Simulation summary

Crystal & Symmetry & System & Method & Remark & Result \\
\hline
Cs$_2$LiInCl$_6$ & Fm$\bar{3}$m & - & optPBE-vdW & doubtful & directional harmonic mean hole mass ⟨1/m$_h$*⟩⁻¹ 1.497 m0 \\
HfSn$_2$SSe$_5$ & P3m1 & ε_[1$\bar{1}$00] = +1.5%, uniaxial & vdW-DF & - & directional harmonic mean hole mass ⟨1/m$_h$*⟩⁻¹ 0.613 m0 \\
Cs3NbSe2Te2 & Fmm2 & - & GGA-PBEsol & - & directional harmonic mean hole mass ⟨1/m$_h$*⟩⁻¹ 1.215 m0 \\
cesium gold bromide (CsAuBr₂) & P4/nmm & - & r²SCAN & - & directional harmonic mean hole mass ⟨1/m$_h$*⟩⁻¹ 1.320 m0 \\
InGa$_3$Se$_4$Te$_2$ & Cm & - & GGA-PBEsol & - & directional harmonic mean hole mass ⟨1/m$_h$*⟩⁻¹ 0.663 m0 \\
C$_{14}$H$_8$S$_2$ & P2$_1$/c & - & rVV10 & - & directional harmonic mean hole mass ⟨1/m$_h$*⟩⁻¹ 2.535 m0 \\
C3H6MoN2O6 & P21/m & at 4.5 GPa & LDA & doubtful & directional harmonic mean hole mass ⟨1/m$_h$*⟩⁻¹ 2.705 m0 \\
Al$_7$P$_2$As$_3$Sb$_2$ & Cm & - & vdW-DF2 & - & directional harmonic mean hole mass ⟨1/m$_h$*⟩⁻¹ 0.319 m0 \\
Ge$_6$SnSe$_8$ & R$\bar{3}$ & +3.6% shear, axes [1$\bar{1}$00] and [0001] & rev-vdW-DF2 & doubtful: the gap is so narrow that the bands may be inverted & directional harmonic mean hole mass ⟨1/m$_h$*⟩⁻¹ 1.029 m0 \\
InAl3As2P2 & P3m1 & -1.5% uniaxial strain along [11-20] & OFR2 & - & directional harmonic mean hole mass ⟨1/m$_h$*⟩⁻¹ 0.341 m0; energy difference ΔE with respect to the unstrained lattice 1.854 meV atom⁻¹; stress along the uniaxial loading direction (positive for tension) -1.666 GPa \\
Ge$_2$H$_4$O$_2$SSe & Pc & - & optB88-vdW & - & directional harmonic mean hole mass ⟨1/m$_h$*⟩⁻¹ 1.140 m0 \\
Hf$_2$Zr$_2$S$_7$Se & P3m1 & +2% [0001] uniaxial strain, lateral dimensions fixed & rev-vdW-DF2 & - & directional harmonic mean hole mass ⟨1/m$_h$*⟩⁻¹ 0.296 m0; energy difference ΔE with respect to the unstrained lattice 0.812 meV atom⁻¹; stress along the uniaxial loading direction (positive for tension) 0.675 GPa \\